Relaxed structures from a DFT study of interstitial Ag near the interface of amorphous Al2O3 on amorphous InGa3Zn2O8

They can include metastable forms and reference structures, such as a clean host or a free molecule. Learned potentials proposed many of the starting structures, and made any amorphous part.

A periodic cell (AgAl52Ga30In10O158Zn20, charge +3), relaxed in r2SCAN:
271
Lattice="11 0 0 0 11 0 0 0 25.3497" pbc="T T T"
O 7.842 9.373 0.129
O 0.321 9.985 0.249
In 2.451 3.913 0.396
Zn 7.273 0.169 0.654
Zn 3.564 0.683 0.681
Ga 5.553 5.23 0.889
O 5.93 7.164 0.862
Ga 9.602 9.216 0.862
Ga 3.344 7.354 1.027
O 5.817 3.215 1.095
O 3.721 5.51 1.051
O 1.531 7.831 1.272
O 9.214 3.68 1.385
In 0.153 6.25 1.533
Ag 8.027 6.806 1.577
O 0.191 1.059 1.692
O 2.991 2.313 1.668
O 3.276 10.102 1.717
Zn 0.036 2.934 1.786
Zn 1.395 9.831 1.906
O 9.205 4.989 2.077
O 8.904 10.6 2.086
O 6.217 0.482 2.245
O 9.893 7.891 2.248
O 1.018 4.451 2.397
Ga 6.07 2.248 2.612
O 3.985 7.785 2.75
O 5.986 5.434 2.839
Ga 10.196 0.407 3.185
Ga 5.684 7.292 3.279
Ga 3.84 9.94 3.436
Ga 2.847 2.079 3.459
O 7.31 8.119 3.462
In 7.24 10.182 3.538
Zn 7.818 4.715 3.596
O 0.325 9.872 3.601
O 7.481 2.806 3.653
O 4.674 2.615 3.845
O 0.789 6.722 3.819
Ga 10.566 8.133 3.941
Zn 4.674 4.638 3.995
O 2.822 0.396 4.096
O 10.143 1.986 4.211
Ga 1.307 4.806 4.19
Zn 2.65 7.223 4.182
O 5.363 9.832 4.404
O 1.905 3.017 4.689
O 3.086 5.402 4.73
O 8.769 10.915 4.8
Ga 8.35 1.806 4.988
O 8.258 5.804 5.037
O 2.922 8.93 4.97
Zn 1.577 10.399 5.101
O 5.358 7.272 5.201
Zn 7.673 7.609 5.389
Ga 5.346 2.48 5.617
O 9.757 8.082 5.569
O 6.626 1.181 5.744
O 5.83 4.248 5.697
Zn 10.718 2.867 5.899
O 0.479 4.691 5.879
Ga 4.549 8.827 5.955
Zn 4.736 5.908 6.398
O 8.755 2.846 6.513
In 2.378 3.829 6.702
Zn 10.644 6.294 6.684
In 9.328 9.863 6.661
O 0.531 10.279 6.655
O 3.976 2.384 6.813
In 7.697 4.838 6.781
O 7.246 9.222 6.788
O 4.553 10.424 6.943
Ga 6.34 10.829 7.033
O 1.332 7.051 7.347
O 0.927 2.397 7.5
O 6.195 6.104 7.716
O 3.621 5.104 7.781
O 9.234 5.782 7.793
O 4.174 8.06 7.8
Ga 0.862 8.712 7.78
Zn 1.508 0.527 7.856
O 9.003 0.282 8.15
O 10.129 8.802 8.432
O 6.217 1.083 8.475
Ga 4.534 1.868 8.49
In 8.089 2.141 8.53
Zn 2.826 6.721 8.712
Ga 3.892 9.823 8.668
O 7.105 3.985 8.795
O 2.019 9.633 8.798
Ga 5.355 4.826 8.941
O 3.243 0.707 8.954
In 6.081 7.779 8.976
Ga 0.384 2.712 9.298
Zn 8.873 5.056 9.522
O 9.646 3.185 9.592
O 5.521 9.692 9.614
O 4.562 3.257 9.69
O 0.298 0.863 9.784
O 1.651 3.948 9.807
Ga 9.517 7.878 9.884
Ga 9.641 10.923 9.887
O 4.827 6.268 10.023
O 7.783 7.347 10.018
Zn 1.977 0.052 10.426
O 2.03 6.965 10.546
Zn 6.358 0.17 10.559
O 8.204 0.989 10.57
O 10.043 6.27 10.59
Ga 3.108 3.319 10.837
O 9.83 9.438 10.992
In 0.793 5.391 11.231
O 3.064 9.742 11.258
O 2.478 1.732 11.515
In 9.189 2.55 11.744
Ga 4.493 6.317 11.847
Zn 7.945 6.336 11.803
Ga 2.214 8.268 11.88
O 5.342 0.985 12.003
O 0.023 3.529 12.047
O 3.53 4.655 12.045
O 8.181 4.421 12.073
O 6.132 6.902 12.407
Zn 3.744 0.069 12.531
O 10.318 1.009 12.804
Ga 1.102 1.493 12.788
Ga 9.898 9.084 12.856
O 3.5 7.442 12.967
O 8.537 7.832 13.012
O 0.67 8.316 12.994
O 0.732 5.623 13.319
Ga 6.192 1.831 13.37
O 2.007 10.99 13.451
O 8.04 2.08 13.605
O 5.99 3.646 13.618
Ga 6.771 8.239 13.554
Al 0.181 4.044 13.842
Zn 4.104 4.076 13.772
Al 7.824 4.073 13.794
O 6.567 10.034 13.753
O 1.384 2.752 14.03
Al 0.752 7.056 14.286
O 9.741 10.003 14.444
Ga 9.465 0.907 14.59
O 9.545 4.006 14.552
O 7.511 5.58 14.767
Al 3.776 7.487 14.821
O 4.227 5.681 14.983
O 5.527 1.344 15.083
O 5.795 7.596 15.082
O 3.424 9.294 15.064
Al 2.039 10.437 15.109
O 2.132 6.815 15.295
O 10.372 7.26 15.322
Al 6.495 10.833 15.297
O 3.319 3.41 15.506
Al 5.896 5.765 15.609
Al 8.81 6.469 15.691
Al 1.514 2.483 15.806
Al 2.559 5.119 15.839
O 8.087 0.353 15.902
O 10.575 1.888 15.871
O 0.846 4.275 15.855
Al 9.991 8.966 15.948
O 2.327 0.916 16.018
O 0.73 9.617 16.025
Al 4.83 2.676 16.145
O 8.303 8.187 16.068
Al 9.871 3.56 16.357
O 5.867 4.101 16.46
O 5.789 9.796 16.512
Al 6.634 8.195 16.713
Al 4.12 9.352 16.709
O 8.176 2.858 16.927
O 9.062 5.175 16.914
O 4.126 7.636 16.987
O 6.747 6.346 17.171
Al 7.394 4.405 17.335
Al 8.06 1.203 17.459
O 4.385 1.913 17.632
O 2.664 5.288 17.584
O 2.974 10.168 17.648
O 1.635 2.55 17.747
Al 1.218 9.597 17.757
Al 2.759 0.997 17.882
Al 2.957 6.963 18.117
O 10.278 9.095 18.1
O 10.412 3.462 18.195
O 1.492 7.936 18.248
O 6.63 0.623 18.332
Al 1.305 4.318 18.327
O 6.958 8.533 18.437
O 9.45 0.803 18.481
Al 0.017 1.792 18.515
O 0.996 0.2 18.561
O 0.235 5.701 18.647
Al 7.359 6.835 18.897
Al 9.571 5.034 18.958
Al 10.853 7.417 18.972
O 7.615 4.72 19.075
O 9.096 6.833 19.096
Al 5.196 1.536 19.176
Al 6.485 10.059 19.327
Al 9.546 10.229 19.331
O 3.475 0.914 19.651
O 3.6 6.787 19.736
O 4.859 9.332 19.67
O 2.042 4.217 20.034
O 5.987 2.901 20.123
O 6.088 6.431 20.07
O 0.571 1.898 20.238
O 8.042 10.04 20.226
Al 1.101 0.143 20.444
Al 6.235 4.69 20.453
O 5.774 0.438 20.62
Al 5.016 7.805 20.622
O 2.212 9.719 20.592
O 9.863 4.689 20.735
O 0.264 7.474 20.706
O 10.547 10.319 20.748
Al 3.884 10.458 20.657
Al 3.065 5.49 20.773
Al 1.45 3.019 21.215
Al 6.571 1.795 21.439
O 4.501 4.655 21.427
Al 1.83 8.128 21.521
Al 0.209 5.785 21.554
O 6.353 8.47 21.699
O 8.277 2.189 21.905
O 1.961 6.259 21.891
O 3.706 8.154 21.883
Al 7.718 9.473 21.869
Al 8.859 3.945 21.973
O 7.276 4.806 21.974
O 2.839 2.405 22.18
O 1.118 0.389 22.254
O 0.673 4.025 22.391
O 4.002 10.895 22.496
Al 4.213 3.399 22.63
Al 10.756 10.161 22.552
O 9.237 9.033 22.687
O 5.699 2.427 22.867
O 7.177 10.977 22.89
Al 2.579 0.828 23.015
O 10.241 6.029 23.015
O 0.923 8.816 23.047
Al 6.726 5.79 23.344
Al 8.495 1.171 23.387
Al 9.484 7.482 23.544
Al 4.257 7.879 23.49
Al 5.447 10.719 23.508
O 5.181 6.437 23.644
O 9.322 3.755 23.725
O 10.045 0.466 23.831
Al 0.039 4.288 23.99
O 7.783 7.084 23.956
O 5.398 9.102 24.195
O 4.064 3.462 24.403
O 2.156 0.702 24.689
Al 5.617 2.522 24.737
O 2.939 7.991 24.66
O 6.777 4.658 24.776
Al 1.114 8.418 24.802
O 5.237 0.773 24.942
O 7.644 1.859 24.852
Al 6.684 8.145 24.92
O 0.5 2.775 25.051
O 0.926 5.31 25.147
O 10.343 7.768 25.064
Al 0.419 0.889 25.166
Ga 8.231 3.607 25.18

A periodic cell (AgAl52Ga30In10O158Zn20, charge +2, net moment 1 μB), relaxed in r2SCAN:
271
Lattice="11 0 0 0 11 0 0 0 25.3497" pbc="T T T"
O 7.874 9.33 0.199
In 2.472 3.873 0.316
O 9.579 5.132 0.262
O 0.338 10.041 0.275
Zn 7.24 0.164 0.537
Zn 3.615 0.743 0.655
Ga 5.551 5.136 0.911
O 6.064 7.061 0.939
Ga 9.629 9.194 0.915
Ga 3.32 7.314 1.002
O 5.769 3.147 1.147
O 3.732 5.487 1.077
O 1.541 7.875 1.246
In 0.188 6.261 1.287
Ag 8.212 6.429 1.592
O 0.194 1.149 1.72
O 2.981 2.348 1.659
O 8.834 3.547 1.721
O 3.332 10.177 1.713
Zn 10.772 3.026 1.761
Zn 1.473 9.893 1.883
O 6.204 0.326 2.173
O 8.967 10.547 2.159
O 9.95 7.825 2.272
O 0.733 4.546 2.41
Ga 5.983 2.073 2.595
O 4.031 7.809 2.664
O 6.051 5.319 2.829
Ga 10.261 0.415 3.167
Ga 5.707 7.196 3.15
Zn 7.915 4.278 3.314
O 7.339 8.006 3.344
Ga 2.783 2.065 3.436
Ga 3.89 9.943 3.431
In 7.289 10.088 3.493
O 0.417 9.911 3.581
O 7.341 2.488 3.771
O 4.633 2.523 3.858
O 1.013 6.779 3.89
Ga 10.821 8.152 3.881
Zn 4.729 4.552 3.982
O 2.845 0.393 4.1
Ga 1.263 4.855 4.147
O 10.062 1.859 4.301
Zn 2.897 7.159 4.253
O 5.429 9.827 4.404
O 1.771 2.994 4.605
O 3.102 5.25 4.708
Zn 8.313 7.134 4.705
O 8.501 5.301 4.762
O 2.979 8.949 4.942
O 8.667 10.745 4.937
O 5.168 7.204 5.044
Ga 8.32 1.62 5.123
Zn 1.639 10.394 5.148
O 9.848 8.02 5.462
Ga 5.361 2.403 5.606
O 5.84 4.185 5.682
Zn 10.71 2.875 5.868
O 0.502 4.69 5.874
Ga 4.626 8.836 5.922
O 6.628 1.153 5.983
Zn 4.758 5.899 6.364
O 8.769 2.789 6.552
In 2.405 3.834 6.603
In 7.691 4.768 6.655
In 9.202 9.69 6.722
O 0.529 10.232 6.661
O 3.96 2.372 6.786
Zn 10.755 6.237 6.786
O 4.518 10.439 6.946
O 7.135 9.197 7.154
Ga 6.294 10.82 7.259
O 1.401 7.03 7.391
O 0.933 2.414 7.477
O 9.181 5.784 7.644
O 6.232 6.078 7.638
O 3.65 5.082 7.746
O 4.212 8.051 7.738
Zn 1.46 0.53 7.833
Ga 0.889 8.695 7.775
O 8.976 0.23 8.18
O 10.133 8.675 8.373
Ga 4.463 1.902 8.492
In 8.072 2.131 8.54
O 6.15 1.124 8.636
Ga 3.866 9.796 8.645
Zn 2.916 6.706 8.73
O 7.116 3.997 8.775
In 6.193 7.855 8.781
O 3.178 0.716 8.925
Ga 5.374 4.85 8.903
O 2.017 9.581 8.854
Ga 0.377 2.733 9.26
Zn 8.838 5.095 9.406
O 9.642 3.212 9.575
O 5.476 9.688 9.619
O 4.543 3.291 9.686
O 0.284 0.882 9.776
O 1.637 3.955 9.819
Ga 9.511 7.878 9.891
Ga 9.617 10.97 9.921
O 4.837 6.308 9.96
O 7.783 7.305 9.977
Zn 1.967 0.067 10.415
O 10.069 6.242 10.488
Zn 6.283 0.203 10.564
O 8.187 1.023 10.598
O 2.084 6.951 10.584
Ga 3.101 3.339 10.84
O 9.829 9.443 10.967
In 0.789 5.396 11.225
O 3.034 9.78 11.303
O 2.473 1.749 11.528
In 9.175 2.595 11.734
Zn 7.876 6.331 11.765
Ga 4.459 6.363 11.779
Ga 2.208 8.287 11.89
O 5.318 1.006 12.044
O 3.533 4.681 12.04
O 0.01 3.543 12.066
O 8.163 4.445 12.101
O 6.096 6.906 12.41
Zn 3.705 0.112 12.56
O 10.298 1.027 12.793
Ga 1.08 1.519 12.788
Ga 9.878 9.088 12.842
O 3.496 7.46 12.974
O 8.511 7.843 12.971
O 0.648 8.324 12.99
O 0.719 5.638 13.315
Ga 6.186 1.848 13.395
O 1.972 0.018 13.484
Ga 6.747 8.243 13.546
O 8.035 2.101 13.622
O 5.982 3.66 13.657
Zn 4.102 4.12 13.77
Al 7.815 4.093 13.816
O 6.563 10.036 13.773
Al 0.171 4.063 13.855
O 1.374 2.769 14.037
Al 0.741 7.067 14.283
O 9.725 10.014 14.426
Ga 9.45 0.927 14.581
O 9.535 4.036 14.571
O 7.497 5.599 14.788
Al 3.764 7.501 14.821
O 4.214 5.699 15.007
O 5.524 1.353 15.107
O 5.786 7.609 15.094
O 3.402 9.305 15.083
Al 2.018 10.454 15.136
O 2.117 6.829 15.299
O 10.353 7.274 15.31
Al 6.488 10.839 15.314
O 3.309 3.427 15.512
Al 5.883 5.781 15.63
Al 8.8 6.477 15.708
Al 1.503 2.503 15.813
O 8.085 0.357 15.913
O 10.56 1.906 15.864
O 0.836 4.294 15.855
Al 2.548 5.136 15.855
Al 9.973 8.982 15.924
O 2.307 0.936 16.038
O 0.699 9.634 16.049
O 8.298 8.2 16.084
Al 4.817 2.691 16.156
Al 9.86 3.57 16.368
O 5.852 4.115 16.483
O 5.774 9.804 16.527
Al 6.624 8.207 16.73
Al 4.104 9.359 16.73
O 8.164 2.869 16.936
O 9.05 5.186 16.932
O 4.115 7.645 17.008
O 6.736 6.36 17.191
Al 7.381 4.412 17.356
Al 8.055 1.211 17.47
O 4.367 1.921 17.639
O 2.656 5.3 17.603
O 2.947 10.181 17.651
O 1.622 2.573 17.765
Al 1.191 9.608 17.787
Al 2.739 1.01 17.898
Al 2.952 6.974 18.146
O 10.399 3.477 18.207
O 10.285 9.109 18.159
O 6.623 0.631 18.34
O 1.49 7.95 18.284
Al 1.301 4.337 18.361
O 9.449 0.822 18.492
Al 0.01 1.815 18.549
O 6.954 8.543 18.453
O 0.987 0.222 18.585
O 0.226 5.725 18.635
Al 7.351 6.847 18.921
Al 9.57 5.056 18.959
Al 10.846 7.432 19.011
O 7.605 4.729 19.094
O 9.087 6.846 19.111
Al 5.179 1.545 19.181
Al 6.473 10.063 19.347
Al 9.547 10.258 19.362
O 3.453 0.922 19.662
O 4.835 9.328 19.654
O 3.6 6.787 19.76
O 5.967 2.892 20.131
O 2.013 4.247 20.079
O 6.094 6.448 20.109
O 8.039 10.067 20.236
O 0.568 1.924 20.266
Al 1.109 0.165 20.469
Al 6.224 4.686 20.475
O 5.736 0.417 20.606
Al 5.019 7.826 20.638
O 2.209 9.727 20.608
O 9.879 4.709 20.729
Al 3.888 10.466 20.666
Al 3.062 5.507 20.814
O 0.247 7.464 20.751
O 10.545 10.354 20.781
Al 1.421 3.046 21.274
Al 6.588 1.738 21.435
O 4.506 4.671 21.445
Al 1.828 8.143 21.547
Al 0.213 5.764 21.608
O 8.293 2.178 21.737
O 6.338 8.562 21.704
Al 8.848 3.917 21.908
O 1.957 6.28 21.927
O 3.717 8.163 21.902
Al 7.723 9.55 21.903
O 7.284 4.813 21.98
O 2.842 2.429 22.192
O 1.134 0.416 22.27
O 0.638 4.042 22.454
O 4.008 10.899 22.521
Al 4.245 3.387 22.629
Al 10.744 10.208 22.586
O 9.233 9.042 22.716
O 5.735 2.433 22.837
O 7.199 0.081 22.863
Al 2.593 0.855 23.033
O 10.177 5.973 23.061
O 0.938 8.867 23.051
Al 8.619 1.459 23.387
Al 6.723 5.746 23.386
Al 4.307 7.924 23.504
Al 5.491 10.739 23.502
O 9.284 3.448 23.614
Al 9.465 7.481 23.566
O 5.211 6.473 23.691
O 10.063 0.525 23.84
O 7.784 7.05 23.987
Al 10.925 4.372 24.067
O 5.469 9.12 24.236
O 4.123 3.46 24.395
O 2.146 0.813 24.708
Al 5.743 2.575 24.722
O 6.722 4.523 24.747
O 2.979 8.055 24.661
Al 1.154 8.502 24.795
O 5.274 0.808 24.918
O 7.646 1.906 24.876
O 1.175 5.345 24.985
O 10.394 7.819 25.037
Al 6.713 8.101 24.989
O 0.387 2.848 25.129
Al 0.402 0.962 25.2
Ga 8.342 3.69 25.264

A periodic cell (AgAl52Ga30In10O158Zn20, charge +3), relaxed in HSE06:
271
Lattice="11 0 0 0 11 0 0 0 25.3497" pbc="T T T"
Ga 8.37 3.858 0.053
O 7.821 9.311 0.115
In 2.481 3.823 0.284
O 0.38 10.055 0.276
Zn 7.1 0.142 0.454
Zn 3.625 0.72 0.65
O 9.061 5.677 0.631
O 6.343 6.911 0.839
Ga 9.613 9.303 0.752
Ga 5.552 5.074 0.925
O 3.741 5.476 0.949
Ga 3.216 7.241 0.985
O 5.767 3.146 1.15
In 0.058 6.209 1.23
O 1.461 7.805 1.251
O 0.216 1.142 1.715
O 2.977 2.336 1.654
O 8.837 3.326 1.735
Ag 8.107 6.974 1.738
Zn 10.768 3.022 1.752
O 3.312 10.183 1.772
Zn 1.458 9.809 1.919
O 9.008 10.471 2.143
O 6.247 0.384 2.174
O 9.86 7.743 2.255
O 0.676 4.589 2.45
Ga 6.079 2.131 2.615
O 3.982 7.734 2.623
O 5.931 5.349 2.81
Ga 10.277 0.398 3.144
Ga 5.58 7.14 3.235
O 7.221 8.034 3.159
Zn 8.173 4.216 3.306
Ga 2.811 2.061 3.43
In 7.303 10.135 3.446
Ga 3.9 10.04 3.48
O 0.347 9.812 3.59
O 4.658 2.48 3.852
O 7.314 2.543 3.9
Zn 4.7 4.5 3.999
O 0.847 6.811 4.048
Ga 10.572 8.102 3.954
O 2.781 0.404 4.142
Ga 1.27 4.888 4.177
Zn 2.705 7.251 4.163
O 10.088 1.804 4.332
O 5.466 9.818 4.37
O 1.896 3.084 4.591
O 3.135 5.417 4.665
O 8.303 5.425 4.718
O 3.076 8.94 4.933
O 8.614 10.755 4.926
Zn 7.743 7.219 5.049
O 5.561 7.255 5.141
Zn 1.601 10.287 5.127
Ga 8.318 1.603 5.156
O 9.456 8.086 5.389
Ga 5.37 2.381 5.612
O 5.759 4.181 5.714
Zn 10.705 2.829 5.909
O 0.524 4.626 5.901
Ga 4.713 8.851 5.94
O 6.636 1.162 6.069
Zn 4.718 5.922 6.35
O 8.776 2.778 6.566
In 2.408 3.764 6.636
In 7.651 4.71 6.617
In 9.153 9.696 6.731
O 0.497 10.167 6.652
O 3.967 2.337 6.795
Zn 10.774 6.093 6.912
O 4.533 10.438 6.943
O 7.084 9.169 7.133
Ga 6.297 10.816 7.327
O 1.347 7.009 7.439
O 0.932 2.373 7.495
O 9.126 5.729 7.611
O 6.208 6.059 7.632
O 3.609 5.073 7.724
O 4.211 8.031 7.69
Ga 0.834 8.67 7.816
Zn 1.419 0.474 7.856
O 8.914 0.208 8.194
O 10.078 8.664 8.38
Ga 4.45 1.876 8.505
In 8.053 2.126 8.564
Ga 3.852 9.78 8.619
O 6.135 1.112 8.694
O 7.079 3.969 8.745
Zn 2.887 6.676 8.743
In 6.157 7.815 8.799
O 2.007 9.562 8.834
O 3.173 0.679 8.918
Ga 5.342 4.833 8.879
Ga 0.36 2.709 9.279
Zn 8.793 5.086 9.391
O 9.626 3.195 9.577
O 5.465 9.666 9.588
O 4.495 3.29 9.663
O 0.268 0.85 9.756
O 1.602 3.949 9.83
O 4.808 6.293 9.947
Ga 9.467 7.873 9.909
Ga 9.595 10.963 9.933
O 7.756 7.259 9.971
Zn 1.984 0.077 10.427
O 10.055 6.233 10.447
Zn 6.263 0.189 10.585
O 8.19 1.025 10.613
O 2.062 6.928 10.599
Ga 3.075 3.347 10.844
O 9.789 9.433 10.976
In 0.744 5.395 11.227
O 3.011 9.761 11.315
O 2.442 1.755 11.519
In 9.169 2.593 11.753
Zn 7.847 6.32 11.793
Ga 4.447 6.356 11.777
Ga 2.196 8.265 11.899
O 3.558 4.667 12.039
O 5.315 0.987 12.072
O 10.989 3.553 12.069
O 8.157 4.435 12.118
O 6.074 6.926 12.402
Zn 3.719 0.058 12.586
O 10.31 1.046 12.814
Ga 1.093 1.515 12.814
Ga 9.868 9.074 12.854
O 3.487 7.448 12.976
O 8.494 7.844 12.973
O 0.634 8.312 12.987
O 0.706 5.635 13.312
Ga 6.193 1.841 13.41
O 1.984 0.023 13.499
O 8.04 2.095 13.625
Ga 6.738 8.247 13.551
O 5.995 3.649 13.681
Al 0.162 4.061 13.85
Zn 4.124 4.13 13.776
Al 7.82 4.082 13.833
O 6.56 10.038 13.786
O 1.373 2.784 14.045
Al 0.738 7.059 14.282
O 9.731 10.017 14.428
Ga 9.461 0.934 14.59
O 9.539 4.029 14.582
O 7.509 5.595 14.803
Al 3.762 7.495 14.826
O 4.224 5.703 15.015
O 5.535 1.355 15.12
O 5.8 7.61 15.099
O 3.413 9.306 15.07
Al 2.031 10.457 15.145
O 2.118 6.818 15.289
O 10.354 7.277 15.309
Al 6.5 10.844 15.324
O 3.32 3.433 15.514
Al 5.892 5.788 15.638
Al 8.802 6.485 15.721
Al 1.513 2.511 15.817
O 8.095 0.373 15.912
O 10.571 1.911 15.882
O 0.842 4.296 15.877
Al 2.555 5.134 15.854
Al 9.987 8.983 15.918
O 2.32 0.942 16.037
O 0.712 9.631 16.042
O 8.313 8.209 16.093
Al 4.833 2.704 16.158
Al 9.884 3.583 16.376
O 5.868 4.127 16.494
O 5.787 9.807 16.532
Al 6.639 8.214 16.729
Al 4.117 9.36 16.71
O 9.076 5.199 16.942
O 8.186 2.887 16.951
O 4.115 7.648 16.985
O 6.755 6.372 17.191
Al 7.404 4.432 17.35
Al 8.075 1.227 17.464
O 4.388 1.933 17.641
O 2.653 5.314 17.596
O 2.964 10.181 17.637
O 1.638 2.571 17.755
Al 1.207 9.607 17.775
Al 2.764 1.014 17.884
Al 2.966 6.98 18.133
O 10.304 9.114 18.148
O 10.425 3.492 18.216
O 6.644 0.647 18.338
O 1.501 7.948 18.275
Al 1.317 4.333 18.35
O 9.466 0.829 18.483
Al 0.031 1.815 18.516
O 6.956 8.549 18.455
O 1.008 0.218 18.568
O 0.259 5.714 18.742
Al 7.374 6.857 18.914
Al 9.578 5.061 18.983
Al 10.859 7.446 19.002
O 7.613 4.765 19.088
O 9.11 6.857 19.093
Al 5.21 1.561 19.177
Al 6.496 10.084 19.339
Al 9.569 10.264 19.343
O 3.489 0.931 19.65
O 3.657 6.793 19.731
O 4.864 9.36 19.674
O 2.11 4.217 20.033
O 6 2.933 20.12
O 6.144 6.486 20.146
O 0.6 1.922 20.228
O 8.061 10.059 20.222
Al 1.118 0.171 20.446
Al 6.265 4.721 20.474
O 5.799 0.466 20.618
Al 5.04 7.85 20.643
O 2.227 9.739 20.602
O 0.245 7.522 20.738
Al 3.892 10.485 20.651
O 9.833 4.742 20.768
Al 3.105 5.509 20.775
O 10.558 10.375 20.761
Al 1.487 3.03 21.203
Al 6.632 1.817 21.415
O 4.541 4.71 21.488
Al 0.225 5.799 21.52
Al 1.83 8.152 21.522
O 6.314 8.623 21.747
O 1.965 6.279 21.843
O 8.328 2.226 21.896
O 3.715 8.135 21.903
Al 7.747 9.543 21.882
Al 8.873 3.968 22.022
O 7.277 4.8 21.995
O 2.869 2.424 22.171
O 1.134 0.436 22.252
O 0.668 4.02 22.352
O 4.005 10.9 22.49
Al 4.267 3.374 22.614
Al 10.766 10.223 22.557
O 9.268 9.071 22.679
O 5.737 2.406 22.821
O 7.236 0.04 22.893
Al 2.598 0.858 23.01
O 10.35 6.046 23.045
O 0.959 8.886 23.035
Al 8.531 1.297 23.441
Al 6.747 5.735 23.393
Al 5.492 10.777 23.449
Al 9.531 7.496 23.498
Al 4.277 8.014 23.518
O 9.322 3.786 23.781
O 5.363 6.69 23.824
O 7.849 7.058 23.806
O 10.067 0.512 23.866
Al 0.046 4.362 23.936
O 5.417 9.201 24.262
O 4.138 3.46 24.373
O 2.174 0.8 24.687
Al 5.808 2.601 24.703
O 6.688 4.499 24.729
O 2.942 8.056 24.677
Al 6.681 8.037 24.755
Al 1.135 8.52 24.778
O 5.286 0.825 24.896
O 7.647 1.944 24.853
O 1.107 5.304 25.023
O 10.381 7.904 25.001
O 0.463 2.847 25.085
Al 0.44 0.968 25.198
